Simulation summary

rock-salt hafnium nitride was studied in DFT-PBE, where its cell parameter a equals 4.534 angstrom, its mass density equals 13.71 g cm⁻³, its mean nearest-neighbor separation equals 2.267 angstrom and its minimum nearest-neighbour distance equals 2.267 angstrom. When it is measured, a = 4.5 Å (NaCl type) and the density is 13.8 g/cm³. The (100) surface of BPS4 (I-4) (10.6 Å film) was studied in SevenNet-0+D3(BJ) (machine-learned potential), where its γ_surf equals 0.6 J/m^2. Hg at the Cd position (next to 1 S and 3 Se) in trigonal Cd4SSe2Te (P3m1) (1 in 16) was studied in PBE+D3(BJ), where its ΔE_sub equals 0.9 eV. Within DFT (LDA), a 2D slab of monoclinic SnGeBi4Se8 (Cm) (2 layers) (remark: doubtful: the k-mesh, or the interpolation on it, may be too coarse) is found to have an E_vac − E_F of 5.8 eV.